{"compound": "Sc2YAlO6", "space_group": "P-6m2", "method": "TPSS", "conduction-band effective mass [m₀]": 0.63}
{"compound": "La3Sc", "space_group": "#44", "system": "+2.4% uniaxial deformation along [010]", "method": "r2SCAN", "unit cell dimension a [angstrom]": 3.707, "cell parameter along the b axis [angstrom]": 12.04, "lattice parameter c [angstrom]": 6.226, "mass per unit volume [g/cm³]": 5.517, "avg. NN distance rNN [angstrom]": 3.510, "shortest Sc–neighbor distance in the first coordination shell [angstrom]": 3.489}
{"compound": "InBAs2", "space_group": "P-4m2", "system": "+1.5% biaxial strain in the (001) plane", "method": "PBEsol+D3(BJ)", "calculated band-gap energy [eV]": 0.00}
{"compound": "HfIrSi2", "space_group": "#51", "method": "PBEsol", "density of states within about 0.2 eV of the Fermi energy [states/eV per atom]": 0.548}
{"compound": "Sn2GePb2", "space_group": "#160", "method": "MACE-MPA-0 (machine-learned potential)", "atomic volume [Å^3/atom]": 35.7}
{"compound": "BaAl2HfO6", "space_group": "P21/m", "method": "PBE", "conduction-band effective mass [m₀]": 0.70}
{"compound": "Ga3Ge2", "space_group": "#127", "method": "r2SCAN", "mass per unit volume [g/cm³]": 6.097, "avg. NN distance rNN [angstrom]": 2.697, "unit cell dimension a [angstrom]": 7.048, "lattice parameter c [angstrom]": 3.887, "average distance from the Ga site to its first coordination shell [angstrom]": 2.835}
{"compound": "KLaTi2O6", "space_group": "#123", "method": "PBEsol", "wavenumber of the lowest-lying optical phonon at the Brillouin zone centre (negative if imaginary) [cm^-1]": 20.97, "average ε∞": 6.431, "n∞ (orientational average)": 2.536, "birefringence (ne − no)": 0.006}